Calculated properties

## Fe5O8 (No. 53)
r²SCAN+U results
incompressibility: 161 GPa

## B14Rh6Sc7Y3 (No. 191), spin polarization neglected
r2SCAN results
volume per atom: 12.5 A^3/atom

## CrGdNiSi4Sm (No. 59)
r²SCAN+DMFT at 600 K with a fixed double counting, paramagnetic results
remark: 4f levels left out; 4f moments left out
charge gap of the paramagnetic DMFT solution: 0.0 eV
equal-time local moment from DMFT: 2.72 μB
long-time local moment from DMFT: 1.97 μB

## ZrO(NO3)2 (P21)
r²SCAN+rVV10 results
calculated VBM–CBM gap: 3.94 eV

## F7InPd2 (No. 10)
r2SCAN results
mass per unit volume: 4.99 g/cc
energy relative to competing phases: 92 meV atom⁻¹
E_coh: 3.55 eV atom⁻¹
D(E_F): 0.11 per eV per atom

## O6Rh2W (No. 62)
r²SCANh results
net magnetic moment μ: 0.00 Bohr magnetons per atom

## As2Se3 (C2/m), (40-1) surface
r²SCAN+D4 results
specific surface energy: 0.24 J m-2

## Cu3LiMn5O12 (No. 10)
r²SCAN+U results
E_form: -1.60 eV atom⁻¹

## BaK3Nb4O12 (No. 229), bands: r2scan, kelvin: 600
r²SCAN+DMFT on the frontier bands at 600 K results
single-axis instantaneous local moment (frontier-band DMFT): 0.50 μB

## Ge2NbO6 (P-1)
r2SCAN results
mass per unit volume: 6.09 g/cc
energy relative to competing phases: 58 meV atom⁻¹
E_coh: 5.60 eV atom⁻¹

## As4HfNi4 (No. 6)
r²SCAN+rVV10 results
volume per atom: 14.9 A^3/atom

## CdFe3Ir (No. 2)
r2SCAN results
remark: the magnetic order is undecided
net magnetic moment μ: 1.90 Bohr magnetons per atom

## Ba4Fe2O16Si3Zn3 (No. 1)
r2SCAN results
largest atomic magnetic moment: 3.49 μB
spontaneous magnetization: 0.00 T
energy of the lowest non-ferromagnetic order relative to the ferromagnetic state: -325 meV per magnetic atom

## Mo7Si3 (No. 139)
r2SCAN results
volume per atom: 15.0 A^3/atom

## CN2Ti (No. 166)
r2SCAN results
net magnetic moment μ: 0.00 Bohr magnetons per atom

## Mn5FeCo4 (P4/mmm)
r2SCAN results
incompressibility: 170 GPa

## Cd4HgS5(312) surface (No. 82)
r²SCAN+rVV10 results
specific surface energy: 0.54 J m-2

## BiO4Tl (No. 14)
r²SCAN, quasi-harmonic to first order results
r²SCAN orientation-averaged coefficient of linear thermal expansion at 300 K: 4.3 ×10⁻⁶ K⁻¹
r²SCAN mean coefficient of linear thermal expansion (CLTE) between 300 and 1000 K: 5.4 ×10⁻⁶ K⁻¹
r2SCAN Grüneisen parameter γ at 300 K: 0.60
isochoric temperature derivative of pressure at 300 K from r2SCAN: 1.42 MPa/K

## SrW2O6 (P4/mmm)
r2SCAN results
mass per unit volume: 7.78 g/cc
E_coh: 6.45 eV atom⁻¹
D(E_F): 0.275 per eV per atom

## Al14La5V12 (No. 115)
r2SCAN results
net magnetic moment μ: 0.00 Bohr magnetons per atom

## B8O3S6 (No. 150)
r²SCAN+rVV10 results
net magnetic moment μ: 0.00 Bohr magnetons per atom

## AlCoMg30O32 (No. 123)
r²SCAN+U results
mass per unit volume: 3.71 g/cc
energy relative to competing phases: 27 meV atom⁻¹

## CS5SrZr3 (No. 36)
r2SCAN results
volume per atom: 21.1 A^3/atom

## Cu6O8Sr (No. 225)
r2SCAN results
mass per unit volume: 4.96 g/cc
energy relative to competing phases: 155 meV atom⁻¹
E_coh: 4.13 eV atom⁻¹
D(E_F): 0.33 per eV per atom